| Compound | Functional | Shortest adsorbate-to-substrate C–Mo bond distance [Å] | Shortest adsorbate-to-substrate H–Mo bond distance [Å] | Shortest adsorbate-to-substrate O–Mo bond distance [Å] | C–H bond length in the adsorbate [Å] | Maximum C-C bond length within the adsorbate [Å] | Longest C-O bond length in the adsorbate [Å] |
|---|---|---|---|---|---|---|---|
| CH3C(O)2CHC(CH3)O/Mo(111) | rev-vdW-DF2 | 2.38 | 2.14 | 1.93 | 1.15 | 1.54 | 1.44 |